Computed values

We ran r2SCAN+rVV10 on a Pca2_1 Hf$_{0.5}$Zr$_{0.5}$O$_2$(111) ferroelectric capacitor with Rh(111) electrodes under short-circuit boundary conditions (6 cation planes thick, ordered alloy, fcc Rh strained to fit the film, abrupt single-domain model, polarization counted from cubic fluorite, with 1/2 H added for each outermost cation at its top interface, polarized away from the top interface, at the interface that the polarization points away from) (remark: not checked against measurements) and found that its number of contacts per unit area between film Hf and electrode Rh atoms is 15.5 per nm², its minimum distance between Hf in the film and Rh in the electrode is 3.07 Å, its avg. contact length, film Hf to electrode Rh is 3.49 Å, its number of contacts per unit area between film Zr and electrode Rh atoms is 11.0 per nm², its minimum distance between Zr in the film and Rh in the electrode is 3.23 Å and its avg. contact length, film Zr to electrode Rh is 3.46 Å.